First-principles data

reaction of Ru(NH2)2Cl2 with NH3 to form Ru(NH2)3Cl and HCl in the gas phase
functional: collision-limit rate theory on PBE0-D3(BJ)//ωB97X-D3(BJ)
remark: the same calculation in ωB97M-V missed its lab check on rates; no saddle was found, and the real rate may be far lower; the pair may be trapped as a complex
log10 of the upper-bound bimolecular rate constant in cm³/(molecule·s) at 100 °C (high-pressure limit): -16.6
log10 of the upper-bound bimolecular rate constant in cm³/(molecule·s) at 200 °C (high-pressure limit): -15.1
log10 of the upper-bound bimolecular rate constant in cm³/(molecule·s) at 300 °C (high-pressure limit): -14.1
log10 of the upper-bound bimolecular rate constant in cm³/(molecule·s) at 400 °C (high-pressure limit): -13.4

the reaction Ir(C2H4)2(Cp)* → Ir(C2H4)2* + (Cp)* on Ir(100)
functional: harmonic transition-state theory on optB88-vdW//rev-vdW-DF2
remark: the same calculation in rev-vdW-DF2 missed its lab check on barriers; a bond is so stretched that an adsorbate may be little more than its pieces; DFT didn't follow the whole path
log10 of the reverse rate coefficient in s⁻¹ per surface site at 300 °C, for unit coverages of the reacting species: -24.4

4H-SiC, Pd substituting for Si (Pd_{Si}), 4H polytype, charge -2, spin 1, on the hexagonal site of Si, about C3v symmetry, nucleus: C with 4 Si at 1.87 to 1.90 Å, 4.77 Å from the atom with the most spin, mean of 6 alike
functional: PBEsol on HSE06 geometries
remark: the ground state is unsure
isotropic ¹³C hyperfine coupling constant: 9.17 MHz
¹³C anisotropic hyperfine parameter b (A∥ = a + 2b): 1.64 MHz
net spin within the atom's Voronoi cell: 0.031 electrons

amorphous In-Ga-Zn oxide (In:Ga:Zn = 1:3:6), Ga atom (bonded to 5 O; to 4 O without the defect; 2.96 Å from the defect) at interstitial H (charge -1; as a hydroxyl; nearest metals Zn at 2.4 Å, Zn at 2.4 Å, Ga at 2.6 Å, In at 2.7 Å and Ga at 3.0 Å)
functional: DFT (r2SCAN)
remark: not checked against measurements; a learned potential made the glass; metals trap two of the electrons, and in HSE06 such forms are almost never as stable as charge +1; includes a lasting rearrangement of the glass; without the cell's charged background, about 0.2 eV higher per unit of positive charge; with the core hole its sign may differ
initial-state Ga 1s binding energy relative to the average for gallium in the defect-free film: -0.20 eV
change in the atom's initial-state Ga 1s binding energy on introducing the defect: 0.07 eV

the gas-phase dissociative ionization e⁻ + S(NEtMe)2 → S(NEtMe) + NEtMe⁺ (rearranged) + 2 e⁻
functional: r²SCAN-D4//ωB97X-D3(BJ)
remark: not checked against measurements
reaction threshold energy from thermochemistry at 0 K: 7.10 eV

α-quartz GeO2 (space group P3121), interstitial Au
functional: DFT (r2SCAN)
QTAIM charge of the Au atom with the defect in the +3 charge state: 1.28 e
QTAIM charge of the Au atom with the defect in the +2 charge state: 0.96 e
QTAIM charge of the Au atom with the defect in the +1 charge state: 0.49 e
QTAIM charge of the Au atom with the defect in the -1 charge state: 0.05 e

amorphous 1:2:1 indium-gallium-zinc oxide, O atom (neighbours Ga at 1.95 Å (which has 4 O), Zn at 2.07 Å (3 O), Zn at 2.09 Å (5 O), In at 2.11 Å (4 O); 2.42 Å from the defect) at an O vacancy (charge 0; the missing O was bonded to 1 In, 1 Ga and 1 Zn; nearest metals Ga at 1.6 Å, Zn at 1.8 Å, In at 2.5 Å, Zn at 3.2 Å and Ga at 3.3 Å), 1 eV line broadening, absolute energy scale set by the measured peak of ZnO
functional: r²SCAN with a full core hole
remark: such values missed their lab check; a learned potential made the glass
X-ray absorption onset E_onset at the O K edge (0.25 Mb criterion): 531.18 eV
intensity-weighted mean energy of the O K-edge absorption (528–548 eV): 538.57 eV
O K-edge XANES peak energy (peak 1 of 3): 531.6 eV
O K-edge XAS peak position (peak 2 of 3): 534.8 eV
O K-edge absorption peak energy (3rd of 3 peaks): 541.1 eV

SiH3CH3* → SiH2CH3* + H* on the Si-terminated TaSi2(10-12) surface with 3.9 N(CH3)2/nm² preadsorbed, 1.53 nm² surface supercell
functional: optB88-vdW//rev-vdW-DF2
remark: the same calculation in rev-vdW-DF2 missed its lab check on clean surfaces' barriers; the surface itself rearranges; the layer rearranges into a higher form than its reference, and a lower one may exist; getting through the layer probably has a higher barrier
reverse barrier height, E_b,rev, from products at infinite separation on the surface: 0.94 eV
apparent activation energy relative to the gas-phase reactant: -0.14 eV
change in transition-state energy from the clean surface, with both energies relative to the gas: 0.45 eV

α-cristobalite SiO2(101) with 4.9 single silanols per nm², C atom (in C10H10O3Sc; bonded to H and 2 C; C-C 1.35 to 1.49 Å) of the adsorbed product of the step O-Sc(C5H5)2* + O3 → O-Sc(C5H5)(C5H5O3)* (earlier: ScCp3 binds at O-H and loses Cp as CpH), coverage 0.61 per nm²
functional: HSE06 ΔSCF on r²SCAN+rVV10 geometries
remark: not checked against measurements; the product may have lower forms
core-level C 1s binding-energy shift (relative to C bonded to H, 2 C and Sc in gaseous ScCp3): -0.52 eV

m-HfO2, pair made of S substituting for O and S substituting for O (S_{O}–S_{O}), charge -1, spin 1/2, on the O site with 3 Hf at a mean 2.08 Å and the O site with 3 Hf at a mean 2.08 Å, about C1 symmetry, nucleus: Hf with 7 O at 2.04 to 2.20 Å, 4.02 Å from the atom with the most spin
functional: PBEsol on HSE06 geometries
net spin within the atom's Voronoi cell: 0.020 electrons

indium zinc oxide (amorphous, 5 In per 1 Zn), O atom (bonded to 4 In at 2.09 to 2.28 Å) (the lower in coupling of 2 such), pristine, quenched model 5
functional: DFT (r2SCAN)
remark: such values missed their lab check; a learned potential made the glass
C_Q(¹⁷O): 1.42 MHz
electric field gradient asymmetry parameter: 0.75

(0001) surface of β-Si3N4 bearing 6.0 OH and 6.0 NH per nm², after 6.0 OH per nm² were replaced by Br, reaction OH(surface) + 1/2 Br2(g) → Br(surface) + 1/2 O2(g) + 1/2 H2(g), surface unit cell of 1.50 nm²
functional: HSE06//r²SCAN+rVV10
remark: not checked against measurements; the starting surface has a lower form
avg. reaction energy, zero to current coverage: 2.44 eV

amorphous 1:3:2 indium-gallium-zinc oxide, O atom (neighbours Zn at 1.87 Å (which has 4 O), Zn at 1.97 Å (4 O), In at 2.03 Å (5 O); 3.18 Å from the defect) at an O vacancy (charge +2; the missing O was bonded to 2 In and 2 Zn; nearest metals In at 2.0 Å, In at 2.2 Å, Zn at 2.7 Å, Zn at 3.2 Å and Zn at 3.7 Å), 1 eV line broadening, absolute energy scale set by the measured peak of ZnO
functional: r²SCAN with a full core hole
remark: not checked against measurements; a learned potential made the glass
O K-edge XAS peak cross-section (1st of 4 peaks): 0.93 Mb
peak absorption cross section at the oxygen K edge (2nd peak out of 4): 0.84 Mb
maximum cross-section of the 3rd of 4 peaks in the O K-edge absorption spectrum: 0.39 Mb
O K-edge NEXAFS peak height (absolute cross section, 4th of 4 peaks): 0.41 Mb

amorphous Ga-Zn oxide (Ga:Zn = 1:2), Ga atom (bonded to 4 O; 2.56 Å from the defect) at interstitial H (charge -1; as a hydroxyl; nearest metals Zn at 2.4 Å, Ga at 2.6 Å, Zn at 2.6 Å, Ga at 2.6 Å and Zn at 3.0 Å)
functional: HSE06 on r²SCAN geometries
remark: such values missed their lab check; a learned potential made the glass; metals trap two of the electrons, and in HSE06 such forms are almost never as stable as charge +1
NQCC C_Q for Ga-71: 17.9 MHz

clean (110)-oriented GaAs surface, O atom (bonded to H and O, and to Ga of the surface) of intact adsorbed H2O2, 0.74 nm⁻² coverage
functional: r²SCAN on r²SCAN+rVV10 geometries
remark: at best metastable, as a reacted form is lower; less sure, as electrons probably drifted into a level that the hole pulls down
Bader charge of O with the core hole (hole charge included): -0.54 e
extra electrons in the adsorbate's Bader volumes with the core hole relative to the ground state (overestimate of charge transfer): 0.56

bare Si(100), with buckled dimers (p(2×2)), one impact of a neutral 25 eV Ar atom, incident at 75° from the normal, on a line that passes 0.90 Å from Si at the top and 1.96 Å from Si 0.7 Å below the top, slab at 0 K, depths below the host's highest atom, negative above it
functional: r²SCAN molecular dynamics
remark: one trajectory, not a mean
potential energy gained by the system at time 1.2 fs: 0.00 eV
potential energy gained by the system at time 7.1 fs: 0.07 eV
potential energy gained by the system at time 13 fs: 0.25 eV
potential energy gained by the system at time 19 fs: 0.50 eV
potential energy gained by the system at time 25 fs: 0.58 eV
potential energy gained by the system at time 31 fs: 0.41 eV

reactant adduct in the vapor-phase ligand-exchange step Ta(C2H5)F4 + Zn(C2H5)2 → Ta(C2H5)2F3 + Zn(C2H5)F, spin multiplicity 1
functional: ωB97X-D3(BJ)
d(Zn–F) for the bond formed by the reaction: 2.45 Å
bond order (Mayer) of the Zn–F bond formed on going from reactants to products: 0.08

As dangling bond (backed by two Ga and one In) with O in place of the As near the interface of Al2O3 on In0.5Ga0.5As(110), 1.0 Å deep in In0.5Ga0.5As from interface 2, the bottom (110) face of In0.5Ga0.5As in contact with Al2O3
functional: DFT (r2SCAN)
remark: one site in one model; one charge is only metastable; the defect moves or rebonds away from this site; a nearby site is lower; a lower state of another sort isn't counted; includes a wider rearrangement of the stack; the same calculation in HSE06 missed its lab check
ε(0/-1) − E_VBM, In0.5Ga0.5As: 0.92 eV
ε(0/-2) − E_VBM, In0.5Ga0.5As: 0.58 eV

amorphous InGaZnO4 with 6.9 OH groups/nm², N atom (in C4H13N2OZr; bonded to 2 C and Zr) of the adsorbed product of the step O-Zr(NMe2)3* + H2O → O-Zr(NMe2)2(OH)* + HNMe2 (earlier: Zr(NMe2)4 binds at O-H and loses NMe2 as HNMe2), 0.86 nm⁻² coverage
functional: r²SCAN ΔSCF on r²SCAN+rVV10 geometries
remark: not checked against measurements; one small patch, and a learned potential made the glass; the surface is metastable, as it has a lower form; the product may have lower forms
N 1s XPS chemical shift referenced to nitrogen bonded to 2 C and Zr in gaseous tetrakis(dimethylamido)zirconium(IV): -0.29 eV
nitrogen 1s binding-energy shift due to initial-state effects, relative to N bonded to 2 C and Zr in an isolated TDMAZr molecule: 0.46 eV
final-state component of the N 1s XPS shift relative to N with 2 C and Zr neighbors in gaseous tetrakis(dimethylamido)zirconium: -0.75 eV

m-ZrO2, pair made of C substituting for O and Al substituting for Zr (C_{O}–Al_{Zr}), energetically preferred configuration in each charge state
functional: DFT (r2SCAN)
remark: not checked against measurements
lowest principal elastic dipole moment at charge +3 and E_F = E_v (positive sign: defect expands the lattice): -2.2 eV
middle eigenvalue of the elastic dipole tensor, charge state +3, E_F at the valence band maximum (positive for lattice expansion): 6.2 eV
largest elastic dipole eigenvalue at charge +3, Fermi energy at the valence-band maximum (positive if the lattice expands): 10.2 eV

β-Ga2O3, Br substituting for O (Br_{O}), charge +2, spin 1/2, on the O site with 3 Ga at a mean 1.91 Å, about C1 symmetry, nucleus: Ga with 6 O at 1.92 to 2.16 Å, 2.16 Å from the atom with the most spin
functional: r²SCAN on HSE06 geometries
remark: this charge is never the stable one
C_Q(⁶⁹Ga): 21.4 MHz
net spin within the atom's Voronoi cell: -0.001 electrons

polar o-phase (Pca21) HfO2 (100) film with 6 layers of metal ions and vacuum on both sides, polar axis c, 1×2 cell, bare, 1 Y for Hf and 1 interstitial H per 51 Å² cell, dopants in the outermost cation layer
functional: r²SCAN+rVV10
remark: not checked against measurements; the doped film is only metastable
E_sol relative to bixbyite Y2O3 and H2O (taken up) and monoclinic HfO2 (given off): -1.625 eV per Y
change in vacuum-level offset upon doping (face nearer the dopants minus far face): -1.34 eV

zirconium nitride ZrN (space group No. 225), Mn substituting for Zr at the cation-centred (111) coherent twin boundary
functional: DFT (r2SCAN)
m_Mn at the fault-plane nearest site: 4.00 Bohr magnetons
magnetic moment of Mn far from the fault: 4.14 Bohr magnetons

the gas-phase oxidative addition Ni(CO)3 + N2H4 → Ni(NH2)2(CO)3
functional: ωB97X-D3(BJ) (ωB97X-V for some structures)
remark: a species has a lower, rearranged form; a species is a high-lying triplet, not what would really form
molar reaction entropy Δ_rS at T = 298 K and p = 1 bar: -101.1 J/(mol K)
zero-point energy correction to the reaction enthalpy: -16.4 kJ mol⁻¹

gallium zinc oxide (amorphous, 2 Ga per 1 Zn), O atom (bonded to 2 Ga and 1 Zn; 3.01 Å from the defect) (the higher in coupling of 2 such) at an O vacancy holding one H (charge +1; as H on metal; the missing O was bonded to 2 Ga and 1 Zn; nearest metals Ga at 1.7 Å, Zn at 3.0 Å, Ga at 3.0 Å, Ga at 3.2 Å and Ga at 3.5 Å)
functional: DFT (r2SCAN)
remark: such values missed their lab check; a learned potential made the glass; includes a lasting rearrangement of the glass
C_Q(¹⁷O): 5.22 MHz
electric field gradient asymmetry parameter: 0.81

a single F adatom on bare NiAl(110)
functional: transition-state theory on r²SCAN+rVV10
remark: this method missed its lab check on barriers; only a scale, as the barrier is under 3 kT
k_hop per path along the easiest direction (T = 100 °C): 1.5e+11 s⁻¹
k_hop per path along the easiest direction (T = 250 °C): 3.3e+11 s⁻¹
k_hop per path along the easiest direction (T = 400 °C): 5.2e+11 s⁻¹

clean rutile TiO2 (110) surface, ordered monolayer of the phosphonic acid C4H11O3P (R-PO(OH)2 → RPO3H* + H*, R = butyl, H* on a surface anion), packing density 5.23 molecules/nm², 2 per supercell
functional: rev-vdW-DF2
remark: not checked against measurements; sensitive to the slab's thickness; not every molecule is bonded to the surface; protons moved, so the layer isn't quite the equation's product
energy change per molecule on reaction of the gas with the uncoated surface (negative if energy is released): -2.13 eV
SAM formation energy per area vs the unfunctionalized surface and gas-phase precursor (favorable when negative): -11.1 eV/nm²

Ge (space group No. 227), Cu_i at the 90° Shockley partial, Burgers vector 1/6⟨112⟩, line along ⟨110⟩, glide plane (111), core structure: glide set, with the single-period reconstruction, one defect per 16.1 Å of line
functional: HSE06 on r²SCAN geometries
remark: not checked against measurements; an electronic state is unsure
most stable charge state at the dislocation core with the Fermi level at mid-gap: -1 e
ground-state charge of the defect in bulk material away from the dislocation, E_F at the middle of the band gap: 1 e
core-site defect level (+1/-1) above bulk E_v: 0.30 eV

aqueous conversion of [Y(C3H3O4)(H2O)7]²⁺ (square antiprismatic, singlet, ligand bound by 1 carboxyl O, protonated at carboxyl O) to [Y(C3H3O4)(H2O)8]²⁺ (tricapped trigonal prismatic, singlet, ligand bound by 1 carboxyl O, protonated at carboxyl O), balanced by liquid water; ligand, in any protonation state: malonate
functional: ωB97M-V/SMD//B3LYP-D4 with no outer waters
remark: not checked against measurements
ΔG° at 25 °C: 19.9 kJ mol⁻¹

lone zinc adatom on otherwise adsorbate-free β-Mo2N(001)
functional: RPBE
remark: the same calculation in r2SCAN+rVV10 missed its lab check on barriers
hopping diffusion barrier E_hop along the lowest-barrier direction: 0.450 eV
activation energy for surface diffusion by hopping, second-lowest-barrier direction: 0.479 eV

Ge atom at the [1-210]-axis symmetric tilt grain boundary on the (10-13) plane of hcp Ru, A = 0.67 nm² per solute
functional: DFT (PBEsol)
remark: only its sign in r2SCAN was checked against measurements
Rice-Wang change in work of separation per solute atom, solute left in its as-cleaved position (negative if embrittling): -1.44 eV

wurtzite AlN (space group No. 186), pair made of Y substituting for Al and C substituting for N (Y_{Al}–C_{N}), charge 0, spin 1/2, about C3v symmetry, nucleus: Al with 4 N at 1.88 to 1.89 Å, 4.19 Å from the atom with the most spin, mean of 6 alike
functional: hybrid DFT (HSE06)
²⁷Al quadrupolar coupling constant: 1.17 MHz
asymmetry parameter η: 0.55
net spin within the atom's Voronoi cell: 0.002 electrons
integrated p spin density inside the atomic PAW sphere: 0.001 electrons
d-orbital spin population in the atom's PAW sphere: 0.001 electrons